DFT results

| Crystal | Symmetry | Functional | Result |
|---|---|---|---|
| NaSnP | R3m | the RPA on parting layers (on PBEsol's orbitals, with r2SCAN+rVV10's spacing and relaxation) | E_exf (RPA) 63.7 meV Å⁻² |
| W3Tl8O13 | #3 | r2SCAN | net magnetic moment μ 0.00 Bohr magnetons per atom |
| W9S17 | C2/m | HSE06 | computed band gap Eg 1.19 eV |
| Sn3HfO8 | #47 | r2SCAN | atomic volume 12.2 Å^3/atom |
| Mg2HgCdS4 | I-42m | r2SCAN, averaged at 300 K, over all directions | avg. mh* 1.10 m₀ |
| lanthanum monosilicide | #63 | r2SCAN | net magnetic moment μ 0.00 Bohr magnetons per atom |
| Sc3O4F | #36 | r2SCAN | G-modulus 59 GPa; Young's modulus (Y) 156 GPa |
| Cu2NaCs3Te2S(130) slab | #63 | r2SCAN | surface energy per unit area 0.16 J/m2 |